Computed values

Within PET-OMat-S (machine-learned potential), HfNi4Au (F-43m) is found to have an enthalpy of formation of -0.4 eV atom⁻¹. Within TM, tetragonal ordered Rb₂Te₀.₅Se₀.₅ (P4/mmm) is found to have an enthalpy of formation of -1.1 eV atom⁻¹. monoclinic AsGaIn₃Sb₃ (Pm) was studied in r2SCAN, where its enthalpy of formation equals -0.2 eV atom⁻¹. monoclinic rubidium indium aluminum sulfide Rb₂InAlS₄ (P2/m) was studied in r2SCAN, where its enthalpy of formation equals -1.2 eV atom⁻¹. trigonal cesium potassium lithium telluride CsKLi₂Te₂ (P3̄m1) was studied in PET-OMAD-S (machine-learned potential), where its enthalpy of formation equals -1.0 eV atom⁻¹. Within HSE06, tetragonal Ta-Cu-Al compound TaCu₂Al (P4mm) (remark: doubtful: it includes the strain energy of another functional's geometry) is found to have an enthalpy of formation of -0.1 eV atom⁻¹. Within PBEsol, tetragonal V-Pt-Zn compound V₂Pt₃Zn (P4/mmm) is found to have an enthalpy of formation of -0.6 eV atom⁻¹. tetragonal Ta-Nb-Ga compound TaNb₂Ga (P4/mmm) was studied in WC, where its enthalpy of formation equals -0.2 eV atom⁻¹. monoclinic PSb₃Sn₂Zn₂ (C2) was studied in r2SCAN, where its enthalpy of formation equals -0.1 eV atom⁻¹. rhombohedral scandium tin phosphide Sc₂SnP (R3̄m) was studied in mBEEF, where its enthalpy of formation equals -1.1 eV atom⁻¹. Within PBEsol, cubic AlAsO₄ (Fd3̄m) is found to have an enthalpy of formation of -1.8 eV atom⁻¹. Experiment gives AlAsO4 (P3121) a formation enthalpy of -1431.1 kJ/mol (298.15 K). Within vdW-DF2, tetragonal Ti-Pt-Hg compound TiPtHg (P4/nmm) (remark: doubtful: it relaxed to a cell whose proportions differ from the given one's by over 8%) is found to have an enthalpy of formation of -0.4 eV atom⁻¹.